Computed values

| Crystal | Space group | Case | Functional | Remark | Result |
|---|---|---|---|---|---|
| Cd$_{2}$Sn$_{2}$PSb$_{3}$ | C2, monoclinic | (001) plane strained biaxially by +2.4%, remaining dimensions unchanged | r²SCAN | - | mean distance to the nearest neighbour 2.708 Å; shortest distance from Sn to its first shell of neighbours 2.604 Å; longest distance from Sn to its first shell of neighbours 2.874 Å |
| Fe$_{2}$Ru$_{9}$Cu | P4/mmm, tetragonal | - | GGA-PBEsol | - | density of states within about 0.4 eV of the Fermi level 1.166 states/eV per atom; spin polarisation near the Fermi level -4.66 %; largest spin moment on one atom 0.942 μB |
| TaNb2WCo8 | P3m1 | - | GGA-PBEsol | - | bulk modulus 278 GPa |
| Ag$_{2}$SnSTe$_{2}$ | P3m1, trigonal | - | HSE | - | lowest optical phonon at the zone centre (negative if imaginary) 16.75 cm⁻¹ |
| Ti7Co | Pm-3 | - | mBEEF | - | formation energy 0.08 eV/atom |
| TiNb3Se8 | P-3m1 | - | r2SCAN+D3(BJ) | - | formation energy -1.04 eV/atom |
| NbRe | Cmmm, orthorhombic | - | vdW-DF-cx | - | density of states within about 0.2 eV of the Fermi level 0.586 states/eV per atom; mean Fermi velocity 7.131 10⁵ m/s |
| BeHg2ZnTe4 | R3m | - | vdW-DF2 | - | elastic constant C44 11.55 GPa; Poisson's ratio (Hill average) 0.336; longitudinal speed of sound in a polycrystal 2.821 km/s; transverse speed of sound in a polycrystal 1.402 km/s; elastic Debye temperature 144.1 K |
| FeAg$_{8}$ | I4/mmm, tetragonal | - | GGA-PBEsol | - | density 10.47 g/cm³; mean distance to the nearest neighbour 2.805 Å; lattice constant a 8.547 Å; lattice constant c 3.991 Å; mean distance from the Ag site to its 12 nearest neighbours 2.844 Å |
| nevskite (BiSe) | P-3m1 | - | HSE06+D3(BJ) | doubtful: the k-points may have missed a band edge, or a crossing of bands | calculated band gap 0.16 eV |
| Nb$_{2}$MoWS$_{8}$ | Pmm2, orthorhombic | - | HSE06+D3(BJ) | doubtful: it includes the strain energy of another functional's geometry | formation energy -1.12 eV/atom |
| HgZn$_{3}$Se$_{3}$Te | P3m1, trigonal | - | GGA-PBEsol | - | lowest optical phonon at the zone centre (negative if imaginary) 19.47 cm⁻¹ |